Calculated properties

U$_2$TiO$_6$ (P2/c) was studied in r2SCAN meta-GGA, where its computed electronic band gap equals 0.54 eV.
Pb2ThF8 (P4/mmm) was studied in HSE06 hybrid DFT, where its magnetization M equals 0.00 μB/atom.
Within r2SCAN meta-GGA, Sc$_2$Ga$_3$ (P4/m) is found to have a magnetization M of 0.00 μB/atom.
CsNaPb$_2$Se$_3$ (P$\bar{1}$) was studied in r²SCAN+rVV10, where its mass per unit volume equals 6.04 g/cc and its cohesive energy of the solid equals 3.24 eV per atom.
Within r2SCAN meta-GGA, RuZnGe (Fdd2) is found to have a volume per atom of 13.8 Å³ per atom.
NbCoB$_2$ (Pnma) was studied in r2SCAN meta-GGA, where its B$_0$ equals 276 GPa.
Within r2SCAN meta-GGA, Mg$_2$IrH$_6$ (Fm$\bar{3}$m) is found to have a mass per unit volume of 5.67 g/cc, a decomposition energy (negative if stable) of 111 meV atom⁻¹, a cohesive energy of the solid of 3.02 eV per atom and a Fermi-level density of states of 0.27 per eV per atom.
Within r2SCAN meta-GGA, MgBe$_2$H$_6$ (C2) is found to have a magnetization M of 0.00 μB/atom.
ScOs$_3$B$_4$ (P6$_3$/m) was studied in r2SCAN meta-GGA, where its B$_0$ equals 302 GPa.
Within r2SCAN meta-GGA, ScBO3 (P6322) is found to have an E$_f$ of -3.23 eV per atom.
Li2NbVO6 (C2) (no spin) was studied in r²SCAN+U, where its mass per unit volume equals 3.12 g/cc.
LaTiTaO$_6$ (C2) was studied in r2SCAN meta-GGA, where its computed electronic band gap equals 3.93 eV.
YAlF$_6$ (R$\bar{3}$) was studied in r2SCAN meta-GGA, where its mass per unit volume equals 3.26 g/cc, its decomposition energy (negative if stable) equals 42 meV atom⁻¹ and its cohesive energy of the solid equals 5.76 eV per atom.
Within r²SCAN+rVV10, CrBr$_2$ (C2/m) is found to have a computed electronic band gap of 0.92 eV.
KFePdF$_6$ (Pmmm) was studied in r²SCAN linear response, Monte Carlo, where its Néel temperature from linear-response theory equals 646 K.
Within r²SCAN+rVV10, HgPt$_2$I$_6$ (C2/c) is found to have a mass per unit volume of 6.76 g/cc, a decomposition energy (negative if stable) of 43 meV atom⁻¹ and a cohesive energy of the solid of 2.59 eV per atom.
Within r2SCAN meta-GGA, ErCdGa (P$\bar{6}$2m) (remark: 4f moments left out) is found to have a magnetization M of 0.00 μB/atom.
Co$_2$Mn$_3$O$_8$ (R$\bar{3}$m) was studied in r2SCAN meta-GGA, where its maximum local moment m$_{max}$ equals 2.52 Bohr magnetons, its μ$_{0M}$ equals 0.26 T and its magnetic energy difference ΔE = E$_{other}$ − E$_{FM}$ (lowest-energy other order) equals -116 meV per magnetic atom.
LaN (Pnma) was studied in r²SCAN+rVV10, where its E$_f$ equals -1.58 eV per atom. In the lab, LaN (Fm-3m) shows a formation enthalpy of -303 kJ/mol (298 K).
Within HSE06 hybrid DFT, Mg$_2$CdF$_6$ (R$\bar{3}$) is found to have a computed electronic band gap of 7.01 eV.
Within r2SCAN meta-GGA, KBaNbO$_4$ (P$\bar{3}$m1) (spin-restricted) is found to have a computed smallest valence-to-conduction band separation at the same k-point of 4.57 eV.
Ba$_3$VO$_5$ (I4/mcm) was studied in DFT (PBE), where its magnetization M equals 0.11 μB/atom.
Li6ZnO4 (P42/nmc) was studied in r2SCAN meta-GGA, where its volume per atom equals 8.8 Å³ per atom.
ThCr2Si2-type LaCo$_2$Si$_2$ was studied in r2SCAN meta-GGA, where its mass per unit volume equals 6.48 g/cc, its cohesive energy of the solid equals 5.19 eV per atom and its Fermi-level density of states equals 0.531 per eV per atom.